compound & symmetry & case & theory & remark & result \\
\hline
gas-phase reaction NiCp2 + HF → NiCpF + CpH & - & - & CCSD(T)//PBE0-D3(BJ) & not checked against measurements; the program warned about an electronic state & reaction enthalpy at 298 K 91.6 kJ/mol \\
NiSi2 & - & A-type step on the (111) surface, fluorite structure, unreconstructed, terrace ending in a whole Si-Ni-Si layer, one layer high, from the vicinal (223) surface with terraces 15.4 Å wide, third lowest-energy edge termination in PBEsol at midway chemical potentials, whose least coordinated atom is Ni with 4 neighbours, with 1 fewer Si atom per period than the crystal and its terraces would have, mean over the Si atoms with 6 neighbours within 2.80 Å & PBEsol & - & outward displacement from the bulk site (normal to the vicinal surface) -0.11 Å; mean change in its bond lengths from the bulk -2.0 % \\
amorphous In-Ga-Zn oxide (In:Ga:Zn = 5:1:6) & - & random atom, defect-free & HSE06 ΔSCF on r2SCAN geometries & not checked against measurements; a learned potential made the glass & core-level O 1s binding-energy shift (relative to its element's mean in the defect-free film, mean over the 5 sites where it's bonded to 1 In and 3 Zn) 0.14 eV; core-level Zn 2p binding-energy shift (relative to its element's mean in the defect-free film, mean over 8 sites) -0.06 eV; core-level Zn 2p binding-energy shift (relative to its element's mean in the defect-free film, lowest of 8 sites) -0.28 eV; core-level Zn 2p binding-energy shift (relative to its element's mean in the defect-free film, highest of 8 sites) 0.38 eV; scatter (1σ) of the core-level Zn 2p binding-energy shift (over 8 sites) 0.21 eV; core-level Zn 2p binding-energy shift (relative to its element's mean in the defect-free film, mean over the 5 sites where it's bonded to 4 O) -0.04 eV \\
4H-SiC & P63mc & Zr on Si's site, 4H polytype, charge 0, on the Si site with 4 C at 1.88 to 1.89 Å & r2SCAN & such values missed their lab check & initial-state C 1s binding-energy shift from the perfect crystal (mean over 4 atoms 2.1 Å from the defect's centre) -0.54 eV; initial-state C 1s binding-energy shift from the perfect crystal (one atom 3.0 Å from the defect's centre) 0.35 eV; initial-state C 1s binding-energy shift from the perfect crystal (mean over 2 atoms 3.6 Å from the defect's centre) 0.11 eV \\
α-quartz SiO2 & P3221 & nearest-neighbor F_O–F_O pair, charge -1, spin 1/2, about C1 symmetry, nucleus: F with 1 Si at 1.65 Å, part of the defect, 1.65 Å from the atom with the most spin & PBEsol on HSE06 geometries & this charge is never the stable one; in a test radical the isotropic part was over 25% off the all-electron value & isotropic ¹⁹F hyperfine coupling a -0.46 MHz; axial ¹⁹F hyperfine coupling b (A∥ = a + 2b) 41.7 MHz \\
indium zinc oxide (amorphous, 1 In per 2 Zn) & - & O atom (bonded to 3 In and 1 Zn; 3.58 Å from the defect) at interstitial H (charge -1; as a hydroxyl; nearest metals Zn at 2.3 Å, Zn at 2.6 Å, Zn at 2.6 Å, Zn at 2.6 Å and Zn at 2.7 Å) & LAK on r2SCAN geometries & such values missed their lab check; a learned potential made the glass; it may ionize in a larger cell; metals trap two of the electrons, and in HSE06 such forms are almost never as stable as charge +1 & quadrupole coupling C_Q of ¹⁷O 1.42 MHz \\
Hf0.5Zr0.5O2:Ce (6.25 cat%) in the monoclinic P21/c phase & - & Hf15Zr15Ce2O64 SQS supercell, one configuration, matched to the polar phase's (001) plane at -1% biaxial strain, own lowest-energy orientation & r2SCAN+rVV10 & not checked against measurements & shortest edge of the pseudocubic cell 5.016 Å; middle edge of the pseudocubic cell 5.218 Å; longest edge of the pseudocubic cell 5.325 Å \\
gas-phase dissociative electron capture by CHF2OCH3 producing the rearrangement ion [CH3OCF2]⁻ and a free H atom & - & parent molecule: difluoromethyl methyl ether & B2GP-PLYP-D3(BJ)//ωB97X-D3(BJ) & not checked against measurements & thermochemical threshold energy at 0 K 0.43 eV \\
low-density amorphous InGaZnO4 (5.24 g/cm³) & - & In atom (bonded to 5 O; 2.62 Å from the defect) at an O vacancy holding two H (charge +2; as one H on metal and a hydroxyl; the missing O was bonded to 2 In and 2 Zn; nearest metals Zn at 1.9 Å, Zn at 2.0 Å, In at 2.3 Å, In at 2.7 Å and Ga at 3.5 Å) & HSE06 on r2SCAN geometries & such values missed their lab check, which had only other elements; a learned potential made the glass; the sign means little, as η is near 1 & quadrupole coupling C_Q of ¹¹⁵In -414 MHz \\
rock-salt NbC & Fm-3m & r²SCAN geometry & r2SCAN + Boltzmann transport with a constant mean free path & not checked against measurements & transverse orbital magnetoresistance Δρ/ρ (averaged over three axes, with field times mean free path at 100 T nm) 0.27 %; transverse orbital magnetoresistance Δρ/ρ (averaged over three axes, with field times mean free path at 1000 T nm) 11 %; longitudinal orbital magnetoresistance Δρ/ρ (averaged over three axes, with field times mean free path at 100 T nm) 0.091 %; longitudinal orbital magnetoresistance Δρ/ρ (averaged over three axes, with field times mean free path at 1000 T nm) 3.0 % \\
splitting of chemisorbed Al(CH3)ClF into adsorbed Al(CH3)F and a chlorine adatom on Al-terminated Al3Ta(110) & - & - & harmonic transition-state theory on optB88-vdW//rev-vdW-DF2 & the same calculation in rev-vdW-DF2 missed its lab check on barriers & log10 of the forward rate constant in s⁻¹ (200 °C) 6.5; log10 of the forward rate constant in s⁻¹ (300 °C) 7.5; log10 of the forward rate constant in s⁻¹ (400 °C) 8.3; log10 of the backward rate constant in s⁻¹ (300 °C, per site at unit coverages) 11.7; log10 of the reaction probability per collision from the gas (300 °C) 0.0 \\
V_O defect in the interface region of a-Al2O3 on a-InGaZnO4 & - & 5.1 Å deep in the a-InGaZnO4 layer measured from interface 1, bonded to 2 Ga and 2 Zn & HSE06 & one site in one model; one charge is only metastable; includes a wider rearrangement of the stack; not converged with the cell's size; a lower structure may be missing; this method missed its lab check & transition level above valence band of amorphous InGaZnO4 (+2/+1) 4.02 eV; transition level below conduction band of amorphous InGaZnO4 (+2/+1) -1.40 eV; transition level above valence band of amorphous Al2O3 (+2/+1) 3.58 eV; transition level below conduction band of amorphous Al2O3 (+2/+1) 1.85 eV \\
monoclinic P21/c Hf0.5Zr0.5O2 with 6.25% cation-site Ga doping and 1.56% of O sites vacant for charge compensation & - & Hf15Zr15Ga2O63 SQS supercell, one configuration, matched to the polar phase's (001) plane at -2% biaxial strain, own lowest-energy orientation & PBEsol & not checked against measurements & mean static permittivity (at fixed strain) 18.7; static permittivity normal to the film (at fixed strain, with its long axis along the film's normal and its twofold axis in the film's plane) 16.2; mean optical permittivity 5.11; lowest principal static permittivity (at fixed strain) 15.7; middle principal static permittivity (at fixed strain) 19.7; highest principal static permittivity (at fixed strain) 20.7 \\
bare copper(111) & - & bis(ethylcyclopentadienyl)ruthenium adsorbed on a full inhibitor layer of benzotriazole (bound by benzotriazole → C6H4N3* + ½ H2; 4.7 per nm²), less one molecule per cell,, cell footprint 1.48 nm², gas pressure set to 10 Pa & transition-state theory on rev-vdW-DF2//r2SCAN+rVV10 & not checked against measurements; with estimated vibrations & log10 of the equilibrium fractional coverage by the intact molecule, ignoring reactions (250 °C) -10.0 \\
Ni + Zn system (two neutral atoms in free space) & - & state: lowest found, energy reference: free atoms & scalar-relativistic PBE0 & not checked against measurements & interaction energy (0.25 Å apart) 8786.7 eV; interaction energy (0.3 Å apart) 5702.8 eV; interaction energy (0.35 Å apart) 3907.0 eV; interaction energy (0.4 Å apart) 2628.3 eV; interaction energy (0.45 Å apart) 1803.5 eV; interaction energy (0.5 Å apart) 1273.4 eV \\
the gas-phase dissociative electron attachment e⁻ + CHF2I → CF2I + H⁻ & - & - & CCSD(T)//ωB97X-D3(BJ) & not checked against measurements & thermochemical threshold energy at 0 K 3.46 eV \\
rutile TiO2 & - & Ag_Ti defect, total magnetization (μB): 1 for q = 0, 0 for q = -1, metastable minimum for q = 0 & HISS & the spin is unsure; depends on the cell's size & mass-weighted displacement ΔQ between the charge states (0/-1) 1.13 amu^½ Å; largest displacement of an atom between the charge states (0/-1) 0.13 Å \\
Si DB with Si_2O backbonding near the interface of HfO2/SiO2/Si(001) & - & 0.6 Å into the Si from interface 1, the upper (001) face of Si against SiO2, total charge 0, reaction: Si• + H2S → Si-SH + H & HSE06 & one path at one site in one model; the released atom ends up bonded, not free; more than one step, with one saddle converged; not checked against measurements & energy of the transition state relative to the neutral dangling bond alone and H2S in the gas 1.27 eV \\
electron-impact cracking of CHF2Br gas to CF2Br⁺ + H + 2e⁻ & - & - & PBE0-D3(BJ)//ωB97X-D3(BJ) & - & thermochemical threshold energy at 0 K 12.49 eV \\
hydroxylated m-ZrO2(-111) slab carrying 4.5 bridging OH per nm² & - & reaction Ru(dmbd)(CO)3 → Ru(dmbd)(CO)2* + CO (Ru(dmbd)(CO)3 = tricarbonyl(2,3-dimethylbutadiene)ruthenium), cell footprint 1.33 nm² & r2SCAN+rVV10 & - & Bader charge of the reacting O atom at the transition state -1.26 e; Bader charge of the reacting Ru atom at the transition state 0.85 e; Bader charge of the reacting C atom at the transition state 1.02 e \\
decomposition of surface-bound CH3CH2CHC to surface-bound CH2CH2CHC and hydrogen adatom on Rh(211) & - & - & rev-vdW-DF2 & this method missed its lab check & activation barrier from the adsorbed reactant 0.56 eV \\
MoP & P-6m2 & freestanding 1.13-nm-thick (11-20)-oriented thin film, 7-atomic-layer-thick film & PBEsol on rescaled r2SCAN geometries & not checked against measurements & excess energy over the bulk crystal (0 K) 0.431 eV/atom; excess energy per nominal surface area (0 K) 2.75 J/m² \\
C & Fd-3m & in shear on (111) along [-1-12], other stresses relaxed & r2SCAN & - & strain energy (at 21% shear strain) 431.8 meV/atom; strain energy (at 24.5% shear strain) 585.2 meV/atom; strain energy (at 26.2% shear strain) 667.5 meV/atom; strain energy (at 27.1% shear strain) 710.1 meV/atom; strain energy (at 27.6% shear strain) 732.0 meV/atom \\
gas-phase reaction Al(Me-amd)(CH3)2 → Al(CH3NC(CH2)NCH3)(CH3) + CH4 & - & Me-amd: N,N'-dimethylacetamidinate & PBE0-D3(BJ) & - & magnitude of the transition state's imaginary frequency 1320 cm-1; C-H distance in the transition state (breaking bond) 1.546 Å; Al-C distance in the transition state (breaking bond) 2.241 Å; C-H distance in the transition state (forming bond) 1.392 Å \\
gallium zinc oxide (amorphous, 1 Ga per 5 Zn) & - & O atom (bonded to 2 Ga and 1 Zn; 3.44 Å from the defect) at an O vacancy holding two H (charge +2; as one H on metal and a hydroxyl; the missing O was bonded to 2 Ga and 1 Zn; nearest metals Ga at 1.4 Å, Zn at 1.9 Å, Ga at 2.3 Å, Zn at 3.6 Å and Zn at 3.6 Å) & LAK on r2SCAN geometries & such values missed their lab check; a learned potential made the glass; includes a lasting rearrangement of the glass & quadrupole coupling C_Q of ¹⁷O 5.47 MHz \\
otherwise clean germanium (001)-(2×1) surface & - & reaction H* + H* → H2(g) (recombinative desorption) at the two atoms of one dimer (Ge-H and Sn-H), cell cross-section 2.56 nm² parallel to the surface & HSE06-D3(BJ)//r2SCAN+rVV10 & r2SCAN+rVV10 missed its lab check on barriers; the surface rearranged as it relaxed & activation barrier 1.57 eV; reverse barrier (from the adsorbed products) 0.84 eV \\
bare ruthenium(0001) & - & RuO4 adsorbed on a full inhibitor layer of ethanol (bound by EtOH → C2H5O* + ½ H2; 5.7 per nm²), less one molecule per cell,, cell footprint 1.57 nm² & transition-state theory on r2SCAN+rVV10 & not checked against measurements; the adsorbed precursor is ionized, so this holds only at about one per cell; with estimated vibrations & Arrhenius activation energy of molecular desorption (250 °C) 1.03 eV; log10 of the prefactor of molecular desorption in s⁻¹ (250 °C) 15.4; log10 of the rate constant of molecular desorption in s⁻¹ (150 °C) 3.1; log10 of the rate constant of molecular desorption in s⁻¹ (250 °C) 5.5; log10 of the rate constant of molecular desorption in s⁻¹ (350 °C) 7.1 \\
tetragonal (P42/nmc) HfO2 with Y on 6.25% of the cation sites, Ti on 3.12% of the cation sites and compensating vacancies on 1.56% of the O sites & - & stress-free, one quasi-random Hf29Y2TiO63 cell & HSE06 & the same calculation in r2SCAN+rVV10 missed its lab check; the tetragonal cell is distorted, and is tetragonal only on average & mean static permittivity (at fixed strain) 39.4; lowest principal static permittivity (at fixed strain) 20.2; middle principal static permittivity (at fixed strain) 44.9; highest principal static permittivity (at fixed strain) 53.2 \\
an isolated pair of neutral C and Mo atoms & - & lowest electronic state found, relative to the separate atoms & scalar-relativistic CCSD(T) & not checked against measurements & interaction energy (0.125 Å apart) 11574.1 eV; interaction energy (0.15 Å apart) 8361.7 eV; interaction energy (0.2 Å apart) 4908.8 eV; interaction energy (0.25 Å apart) 3168.3 eV; interaction energy (0.3 Å apart) 2098.8 eV; interaction energy (0.35 Å apart) 1429.7 eV \\
W_2/β-Si3N4(10-10) with surface NH2 and NH densities of 4.5 and 4.5 nm⁻², respectively & - & most stable horizontal arrangement & r2SCAN+rVV10 & may include a change of the surface itself & shortest W-W distance within the cluster 2.14 Å; shortest distance to a surface N atom 2.33 Å; net Bader charge on the cluster 0.04 e; net Hirshfeld spin moment on the cluster 0.2 μB; adhesion energy against the free cluster frozen in this shape (positive if bound) 2.05 eV \\
(10-10)-oriented 180° domain wall in BeO with the wurtzite structure & - & IDB* model of the zigzag inversion domain boundary, ε_11 = ε_22 = +2% (3 = polar axis) & HSE06 on r2SCAN+rVV10 geometries & not checked against measurements; small changes of the gap are unreliable & calculated band gap (of a single domain, on the supercell's k-mesh) 9.2 eV; calculated band gap (with the walls, on the supercell's k-mesh) 9.1 eV; valence band edge relative to a single domain's 0.06 eV; conduction band edge relative to a single domain's -0.03 eV \\
W & Im-3m & Mo_W defect & RPBE on r2SCAN geometries & not checked against measurements & solution energy (against bulk Mo) -0.01 eV \\